Computed values

When VZn in P21/m is calculated with HSE06 hybrid DFT, the calculated energy band gap is 0.00 eV. We ran HISS on SnGe3SeTe3 in Pm (-1.5% biaxial strain in the (001) plane, other dimensions held) and found that its calculated energy band gap is 0.47 eV. When AsBaSbSrZn in Pm is calculated with DD-PBE0, the calculated energy band gap is 0.90 eV. We ran HSE06 hybrid DFT on Al2PtRh in I-4m2 and found that its calculated energy band gap is 0.00 eV.